{"formula": "Rb5KF6 (rubidium potassium fluoride)", "sg": "C2/m, monoclinic", "xc": "DFT-r2SCAN", "mean electron effective mass [m_e]": 0.50}